Computed values

MoF6/fluorinated β-Ga2O3(010) (F_t 2.9 nm⁻², F_br 8.7 nm⁻²) (coverage 0.73 per nm², intact) was studied in r2SCAN+rVV10 (remark: not checked against measurements; the surface is metastable, as it has a lower form), where its adsorption energy (negative if bound) equals -1.12 eV.
Within optB88-vdW//rev-vdW-DF2, the decomposition of surface-bound O2 to 2 surface-bound oxygen atoms on Ru(0001) already carrying 11.8 O per nm² (1.02 nm² cell) (remark: the same calculation in rev-vdW-DF2 missed its lab check on clean surfaces' barriers) is found to have an activation barrier from the adsorbed reactant of 0.14 eV and a reverse activation barrier from the separately adsorbed products of 2.76 eV.
Within r2SCAN, nitrogen incorporated in place of oxygen in the amorphous InGaZnO4 network (charge 0, with N bonded to Zn at 1.99 Å, In at 2.10 Å, In at 2.19 Å, In at 2.26 Å) (remark: a learned potential made the glass) is found to have a Bader charge of that N of -1.19 e.
wz-ZnO:Li,Ga with 4.17% Li and 4.17% Ga as percentages of all cation sites (stress-free, one quasi-random Zn44Li2Ga2O48 cell) was studied in HSE06 (remark: this method missed its lab check), where its calculated band gap (counting any defect levels) equals 2.51 eV.
Within DD-RSH-CAM, La on Zn's site in wurtzite ZnO (space group P63mc) is found to have a distance from the La atom to its nearest neighbour, O (charge +1) of 2.22 Å and a displacement of the La atom from the lattice site (charge +1) of 0.02 Å.
Within rev-vdW-DF2, Ni(iPr-dad) adsorbed on Si-terminated NiSi2(111) (iPr-dad: 1,4-diisopropyl-1,4-diazabutadiene) (remark: this method missed its lab check) is found to have a formation energy (against Ni(s), CH4(g), NH3(g) and H2(g)) of 5.65 eV.
Within optB88-vdW//rev-vdW-DF2, CCC* on Ni/Si-terminated NiSi(111) (remark: the same calculation in rev-vdW-DF2 missed its lab check) is found to have a formation energy (against CH4(g) and H2(g)) of 5.32 eV.
Within r2SCAN ΔSCF on r2SCAN+rVV10 geometries, an F atom (in C2HF3O2; bonded to C; one of 3 alike) of reacted CF3COOH (inserted into a surface Si-Si bond) on Si(100)-(2×1), with one OH and one H on each dimer, and every OH on the same side of the row (coverage 0.85 per nm²) (remark: not checked against measurements; other products may be lower) is found to have a core-level F 1s binding-energy shift (relative to F bonded to C in gaseous CF3COOH) of -1.98 eV, an initial-state part of the F 1s shift (relative to F bonded to C in gaseous CF3COOH) of -0.41 eV and a final-state (screening) part of the F 1s shift (relative to F bonded to C in gaseous CF3COOH) of -1.57 eV.
Within ωB97M(2)//PBE0-D3(BJ), the gas-phase reaction W((CH3)3CN)2(N(CH3)2)2 → W((CH3)3CN)2(CH3NCH2) + HN(CH3)2 (remark: not checked against measurements; a species has a lower, rearranged form) is found to have a reaction enthalpy at 298 K of 270.1 kJ/mol.
Within r2SCAN+rVV10, one Zn atom on free-standing graphene with a six-atom hole (one ring) (remark: this method missed its lab check) is found to have a binding energy (at its deepest site, against the free atom, positive if bound) of 3.62 eV, an energy relative to bulk Zn (at its deepest site) of -1.93 eV and an energy relative to an adatom on the pristine sheet (at its deepest site) of -3.47 eV.
The reaction N-SiH2(NEt2)* + NH2 → N-SiH(NEt2)* + NH3 (hydrogen abstraction by a radical; following N-H* + SiH2(NEt2)2 → N-SiH2(NEt2)* + HNEt2; the grafted Si is bonded to one NH of the surface) on β-Si3N4(0001) surface with 6.0 NH2/nm² and 6.0 NH/nm² (1.50 nm² cell) was studied in r2SCAN+rVV10, where its highest occupied level of the slab (after the step, with any gaseous product gone, relative to vacuum) equals -3.77 eV, its lowest unoccupied level of the slab (after the step, with any gaseous product gone, relative to vacuum) equals -1.71 eV and its change in the cell's outward dipole (after the step, with any gaseous product gone, from the surface before the step) equals 0.00 e Å.
A Si atom (bonded to 2 H, and to 3 Mo of the surface) of intact adsorbed Si2H6 on Mo(110)-(2×1) with 0.5 ML of O in threefold hollow sites (coverage 0.89 per nm²) was studied in r2SCAN+rVV10 (remark: partly dissociated, with a bond stretched by over 18%), where its bond length Si-H equals 1.49 Å, its shortest bond length Si-Mo (to the surface) equals 2.56 Å, its longest bond length Si-Mo (to the surface) equals 3.00 Å and its height above the adsorbate-free surface's top heavy atom equals 1.1 Å.
Within ωB97M-V//r2SCAN+rVV10, AlCl3 adsorbed on α-quartz SiO2(0001) with 9.7 F per nm² (coverage 0.70 per nm², intact) (remark: not checked against measurements) is found to have an adsorption energy (against half a free Al2Cl6 molecule) of 0.01 eV.
Within r2SCAN+rVV10, a C atom (bonded to 3 H and C) of intact adsorbed BuSH on bare Ir(111) slab (coverage 0.98 per nm²) is found to have a shortest bond length C-H of 1.09 Å, a longest bond length C-H of 1.10 Å, a bond length C-C of 1.52 Å and a height above the adsorbate-free surface's top heavy atom of 3.7 Å.
a (001) superlattice of rutile TiO2 and ZrO2 (3 and 3 cation planes in turn, stress-free, space group Amm2, the ideal rutile cell's axes a ≤ b) was studied in r2SCAN+rVV10 (remark: not checked against measurements; undoped rutile TiO2 comes out much too soft), where its mean polar displacement of Ti along a equals 0.076 Å, its mean polar displacement of Ti along b equals 0.076 Å and its mean polar displacement of Ti along c equals 0.000 Å.
Within r2SCAN, the coherent twin boundary on (111) in boron arsenide (BAs) (space group F-43m) (a rotation twin, under 3% tensile strain along the plane's normal, counting the work against that constant stress, repeated every 34 Å) (remark: not checked against measurements; a shift away from the gap comes only from the repetition) is found to have a calculated band gap narrowing of -0.044 eV, a valence band edge relative to the perfect crystal's of 0.019 eV and a conduction band edge relative to the perfect crystal's of 0.063 eV.
Within r2SCAN, an O atom (neighbours In at 2.05 Å (which has 4 O), In at 2.06 Å (6 O), In at 2.07 Å (6 O); 2.53 Å from the defect) at interstitial H (charge -1; as H on metal; nearest metals Zn at 1.6 Å, In at 1.9 Å, In at 2.9 Å, Zn at 3.1 Å and In at 3.5 Å) in non-crystalline In-Zn oxide of metal composition In:Zn = 5:1 (remark: such values missed their lab check; a learned potential made the glass; usually not the lowest form at this charge) is found to have a quadrupole coupling C_Q of ¹⁷O of 5.65 MHz and a field-gradient asymmetry η of 0.06.
Within transition-state theory on rev-vdW-DF2//r2SCAN+rVV10, the reaction O-H* + Ru(PhEt)(Et-chd) → O-Ru(PhEt)(Et-chd·H)* (Ru(PhEt)(Et-chd) = (1-ethyl-1,4-cyclohexadiene)(ethylbenzene)ruthenium) on amorphous TiO2 with 4.1 OH per 100 Å² of surface (1.46 nm² cell, gas at 10 Pa) (remark: this method missed its lab check on sticking probabilities; a higher saddle may lie on the way; a lower path may exist; crowded by its periodic images; one patch of a glass that a learned potential made; the product can fall back, so it assumes a further step that takes 1 s; the saddle covers only part of the step) is found to have a log10 of the net rate per site in s⁻¹, ignoring competing reactions (150 °C) of -1.9, a log10 of the net rate per site in s⁻¹, ignoring competing reactions (250 °C) of -4.6, a log10 of the net rate per site in s⁻¹, ignoring competing reactions (350 °C) of -6.5 and a log10 of the net rate per site in s⁻¹, ignoring competing reactions (450 °C) of -7.8.
the dissociation of gaseous Ru(CO) into Ru and CO was studied in r2SCAN-D4//ωB97X-D3(BJ) (remark: not checked against measurements; an atom's spin-orbit lowering may be too small), where its bond dissociation energy at 0 K equals 2.42 eV.
Within HSE06 on r2SCAN geometries, an O atom (bonded to 4 Zn; 2.74 Å from the defect) at interstitial H (charge +1; as a hydroxyl; nearest metals Zn at 2.4 Å, Zn at 2.4 Å, Zn at 2.6 Å, Zn at 2.8 Å and Zn at 2.8 Å) in non-crystalline Ga-Zn oxide of metal composition Ga:Zn = 1:5 (remark: such values missed their lab check; a learned potential made the glass; includes a lasting rearrangement of the glass) is found to have a quadrupole coupling C_Q of ¹⁷O of 2.52 MHz.
Within LAK ΔSCF on r2SCAN geometries, a Zn atom (neighbours O at 1.87, 1.97 and 1.99 Å; H at 1.91 Å; nearest metal In at 3.02 Å; 1.91 Å from the defect) at an O vacancy holding one H (charge +1; as H on metal; the missing O was bonded to 3 In and 1 Zn; nearest metals Zn at 2.0 Å, In at 2.2 Å, In at 2.5 Å, In at 2.5 Å and In at 3.6 Å) in amorphous In-Ga-Zn-O (In:Ga:Zn = 3:1:2) (remark: not checked against measurements; a learned potential made the glass; without the cell's charged background, about 0.2 eV higher per unit of positive charge) is found to have a core-level Zn 2p binding-energy shift (relative to its element's mean in the defect-free film) of 0.49 eV.
Within RPBE, the Σ11 (7 7 10)/(1 1 14)[1-10] asymmetric tilt grain boundary in bcc W (remark: the same calculation in r2SCAN missed its lab check) is found to have a grain boundary energy of 2.463 J/m².
A Be dopant on a Hf site (BeHf) in baddeleyite-type hafnium oxide (net spin 1 μB at charge -1 and 0 μB at charge -2) was studied in r2SCAN (remark: it has rearranged away from the named sites; one charge is never the lowest (negative U); the host also self-traps holes; such energies were too low in their lab check), where its vertical photoionization energy (hole release from charge -1) equals 1.51 eV.
Within ωB97M-V//ωB97X-D3(BJ), the gas-phase electron-impact dissociative ionization e + CBrI → CI⁺ + Br + 2e is found to have a thermochemical threshold energy at 0 K of 11.23 eV.